Calculated properties

TiCl3 (titanous chloride) (P-31m) by PBE+D3(BJ) -> density of states at the Fermi level 0.731 states/eV per atom, spin polarisation near the Fermi level 100 %, largest spin moment on one atom 0.834 μB